With harmonic transition-state theory on rev-vdW-DF2, we obtain for CH$_3$NC* → CH$_3$N* + C* on Al-terminated γ-TiAl(110) (remark: this method missed its lab check on barriers) a log10 of the forward rate constant in s⁻¹ (200 °C) of 4.7, a log10 of the forward rate constant in s⁻¹ (300 °C) of 6.2, a log10 of the forward rate constant in s⁻¹ (400 °C) of 7.2 and a log10 of the backward rate constant in s⁻¹ (300 °C, per site at unit coverages) of -0.9.
With r²SCAN, we obtain for a Si dangling bond (backed by three Si, a centre of the Pb family) with added F near the interface of SiO2 on Si0.75Ge0.25(110) strained to Si (0.8 Å into the Si0.75Ge0.25 from interface 2) (remark: one site in one model; the site was built around H, so may be tight; a lower structure may be missing; not checked against measurements) a binding energy (positive if bound) relative to interstitial F 9.5 Å into the Si0.75Ge0.25 (Fermi level at the VBM of Si0.75Ge0.25) of 2.60 eV, a binding energy (positive if bound) relative to interstitial F 9.5 Å into the Si0.75Ge0.25 (Fermi level at mid-gap of Si0.75Ge0.25) of 2.87 eV and a binding energy (positive if bound) relative to interstitial F 9.5 Å into the Si0.75Ge0.25 (Fermi level at the CBM of Si0.75Ge0.25) of 2.67 eV.
With r2SCAN+rVV10, we obtain for a Cl atom (bonded to Mo; one of 2 alike) of gaseous dichlorodioxomolybdenum (MoO2Cl2) (molecule in isolation) a bond length Cl-Mo of 2.25 Å.
Calculations on the etch step *AlCl + *Cl → AlCl2(g) (the Al is an adatom, and takes Cl from the terrace) on NiAl(110) with a terrace Cl coverage of 1.1 nm⁻² (0.92 nm² surface cell) with rev-vdW-DF2//r2SCAN+rVV10 (remark: not checked against measurements; a higher saddle may lie on the way) yield an activation barrier of 0.06 eV and a reverse barrier (from the adsorbed products) of 0.49 eV.
With CCSD(T)//ωB97X-D3(BJ), we obtain for the formation of the AlI$_2$⁺/H⁻ ion pair in electron collisions with free AlHI$_2$ molecules (remark: not checked against measurements) a thermochemical threshold energy at 0 K of 9.84 eV.
With HSE06 on r2SCAN geometries, we obtain for a Ga atom (bonded to 4 O; 3.90 Å from the defect) at interstitial H (charge -1; as H on metal; nearest metals Zn at 1.6 Å, Zn at 1.7 Å, In at 2.6 Å, Ga at 2.9 Å and Zn at 3.2 Å) in amorphous In-Ga-Zn-O (In:Ga:Zn = 2:1:1) (remark: such values missed their lab check; a learned potential made the glass; usually not the lowest form at this charge; includes a lasting rearrangement of the glass) a quadrupole coupling C_Q of ⁷¹Ga of -9.0 MHz.
Calculations on gaseous RuBr2(CO)4 (name: dibromotetracarbonylruthenium) with ωB97X-D3(BJ) yield a Hirshfeld charge on the Ru atom of 0.29 e, a Hirshfeld charge on each Br atom of -0.27 e, a least positive Hirshfeld charge on one carbonyl ligand of 0.04 e and a most positive Hirshfeld charge on one carbonyl ligand of 0.09 e.
Calculations on the second transition state of In-O bond breaking during aqueous etching of In$_2$O$_3$ with H$_3$PO$_4$ (modeled by the In(OH)$_2$(H$_2$O)-OIn(OH)$_2$(H$_2$O) cluster) (3 further explicit waters, etchant at 1 mol/L, a path on which the metal first binds the new group; at this point: H transfer) with B3LYP-D4/C-PCM yield a In-O distance (bond to the leaving group) of 2.170 Å and a magnitude of the imaginary frequency of 150 cm-1.
With HSE06-D3//r2SCAN+rVV10, we obtain for SiMe2(NMe2)2 adsorbed on fluorinated β-Ga2O3(010), with 2.9 terminal F and 8.7 bridging F per nm² (not dissociated, surface concentration 0.73E14 cm-2) (remark: not checked against measurements; the surface is metastable, as it has a lower form) an adsorption energy (negative if bound) of -2.22 eV.
Calculations on the reaction Mo(N(CH3)2)* → Mo* + N(CH3)2* on Mo(110) precovered with 10.7 O per nm² (surface cell area 1.12 nm²) with rev-vdW-DF2 (remark: this method missed its lab check on clean surfaces' barriers; the layer has a lower arrangement that the search missed; the barrier may be too high, as the path starts above the reactants' lowest state; the layer rearranges into a higher form than its reference, and a lower one may exist) yield a reverse activation barrier from the separately adsorbed products of 1.19 eV and an energy of the transition state less that on the clean surface, both relative to the gas of 1.30 eV.
Calculations on the MoO$_2$Cl$_2$ + Si$_2$H$_6$ → MoO(SiH$_3$O)(SiH$_3$)Cl$_2$ addition transition state in the gas phase (S = 0 pathway) with ωB97X-D3(BJ) yield a Si-Si distance (breaking bond) of 2.63 Å, a Si-Si Mayer bond order (breaking bond) of 0.49, a Mo-Si distance (forming bond) of 2.73 Å, a Mo-Si Mayer bond order (forming bond) of 0.55, a Si-O distance (forming bond) of 2.05 Å and a Si-O Mayer bond order (forming bond) of 0.46.
With rev-vdW-DF2, we obtain for Cl on Se's site in free-standing monolayer InSe (remark: depends on the cell's size; a lower bound, as the guest's own compounds aren't counted; not checked against measurements) a formation energy when neutral (In-rich, with Cl from Cl2 gas) of -0.86 eV and a formation energy when neutral (Se-rich, with Cl from Cl2 gas) of 0.03 eV.
With a mean-field microkinetic model on RPBE//rev-vdW-DF2 (worse than guessing on published processes), we obtain for thermal ALD of Ru on Ru(0001) from Ru(acac)2(CO)2, then O3 (doses: 10 Pa for 2 s then 100 Pa for 10 s, with 5 s purges, acac: acetylacetonate) (remark: this model missed its lab check; the model has no sink for the precursor's carbon, so any that stays limits growth; etching; that may be false, as this functional puts deposition too far uphill; etching may be this functional's error) a net Ru growth per cycle (400 °C) of -1.1 atoms/nm².
Calculations on F at the Cu(111)/β-Si$_3$N$_4$(0001) coincidence interface (most compressed Cu site, solute density 1/0.50 nm⁻², coincidence cell 9:1, twist 0°, ε(Si$_3$N$_4$) = -0.3%, -0.3%) with r²SCAN (remark: not checked against measurements; an idealized interface, with no sites tried inside the Si3N4; the solute relaxes over 1 Å off that site) yield a segregation energy from a substitutional site in bulk Cu (negative if bound) of -0.26 eV.
Calculations on Mn_Ga at the (10-10) IDB* inversion domain boundary in hexagonal GaN in P6$_3$mc, hexagonal (defect charge of -1) with HSE06 on r2SCAN geometries (remark: not checked against measurements) yield a segregation energy (on the site nearest the fault plane, negative if bound) of -0.077 eV.
Calculations on an M-phase (P21/c) HfO$_2$ (100) film with 6 layers of metal ions and vacuum on both sides (O adatoms bound as peroxide, 2 per 27 Å² on each surface) with HSE06 on r2SCAN+rVV10 geometries (remark: not checked against measurements; the k-mesh can miss a band edge) yield an electron affinity (from the bulk band edge, mean of both faces) of 4.58 eV.